First-principles data

WC gives Mo2W (Fmmm, No. 69) a density of states within about 0.2 eV of the Fermi level of 0.574 states/eV per atom and a mean Fermi velocity of 7.356 10⁵ m/s.